We ran HISS on O interstitial near SiO2 on polar-face 4H-SiC (0.7 Å into the amorphous SiO2 from interface 1, the Si face, (0001), of 4H-SiC against SiO2, bonded to 1 C + 1 Si at charge +2, bonded to 1 Si at charge -2) (remark: one site in one model; the same calculation in HSE06 missed its lab check) and found that its thermodynamic transition level ε(+2/0) relative to the 4H-SiC valence band maximum is 0.85 eV.